formula; functional; computed bandgap energy [eV]
stannite-type Cu2ZnGeTe4; DFT (r2SCAN); 0.00